DFT (PBEsol) predicts that Co5Ru2 in C2/m has an energy of formation of 0.12 eV/atom.
MS0 gives Pd5ZnBi in P4/mmm (remark: doubtful: it includes the strain energy of another functional's geometry) an energy of formation of -0.30 eV/atom.
HSE06 hybrid DFT gives V8CrRe in C2/m (remark: doubtful: it relaxed to a cell whose proportions differ from the given one's by over 8%) an energy of formation of -0.06 eV/atom.
PET-OMat-S (machine-learned potential) gives La3LuIn4 in P4/mmm an energy of formation of -0.50 eV/atom.